Simulation summary

Formula, System, Method, Remark, Lower limit of log10 of the uptake rate on Cu(111) over that on SiO2 (150 °C), Lower limit of log10 of the uptake rate on Cu(111) over that on SiO2 (250 °C), Upper limit of log10 of the uptake rate on Cu(111) over that on SiO2 (150 °C), Upper limit of log10 of the uptake rate on Cu(111) over that on SiO2 (250 °C)
clean (111) surface of copper in comparison with amorphous SiO2 bearing 4.1 OH per square nanometer, "initial uptake of trimethylaluminium after the inhibitor (dimethylamino)trimethylsilane (100 Pa; a layer with a one-molecule gap in each cell wherever it stays), precursor gas at 10 Pa", transition-state theory on r²SCAN+rVV10 (no better than guessing on published processes), "this method missed its lab check on sticking probabilities; first steps on ideal surfaces, not a film's selectivity; one patch of a glass that a learned potential made; the limits are for a further step that takes 1 s or no time; the slab has a lower form; this approach missed its lab check on selectivity; uptake on Cu(111) may be too high; uptake on SiO2 is rough", 0.0, 0.3, 2.6, 3.3